DFT results

Q: What does DFT (r2SCAN) give for Ti₂HgI₃Br (space group Cm, no. 8)?
A: The average distance d_avg from Br to the 3 nearest atoms is 2.801 Å and the average distance d_avg from I to the 3 nearest atoms is 2.826 Å.

Q: What does r2SCAN+D3(BJ) give for As₄Se₄I₃Br (space group Cm, no. 8)?
A: The average distance d_avg from Br to the 3 nearest atoms is 2.938 Å and the average distance d_avg from I to the 3 nearest atoms is 3.055 Å.

Task: estimate the r2SCAN+rVV10 result for HPbSeBr (space group C2/m).
Answer: average distance d_avg from Br to the 3 nearest atoms 2.974 Å